First-principles data

bare Si(100) in the p(2×2) buckled-dimer reconstruction, surface Si atom (bonded to 3 Si, and to Cl of the adsorbate; 0.3 Å below the adsorbate-free surface's top heavy atom; one of 2 alike) beside reacted PCl3 (split into P (on Si) and 3 × Cl (on Si)), coverage = 0.85/nm2 / r²SCAN ΔSCF on r²SCAN+rVV10 geometries (remark: its lab check passed, but had no case like this; other products may be lower) / Si 2p3/2 core ionization energy (relative to the vacuum level of the surface with no adsorbate, calibrated using one experimental peak) 105.09 eV / XPS chemical shift of Si 2p3/2 from the substrate component 0.84 eV / ΔBE_initial(Si 2p3/2) vs. substrate peak 0.61 eV / final-state (screening) contribution to the Si 2p3/2 binding energy shift from the substrate line 0.23 eV